Computed values

Ba2GeBi2 in C2/m
functional: PBEsol
volume: 35.8 Å³ per atom

Sc9Bi3CN2 in P-3m1
functional: PBEsol
volume: 17.9 Å³ per atom

Co<sub>7</sub>Ni in Fm-3m, #225
functional: PET-OMat-S (machine-learned potential)
volume: 10.8 Å³ per atom

InGaAl3Sb5 in Cm
functional: r2SCAN
volume: 30.4 Å³ per atom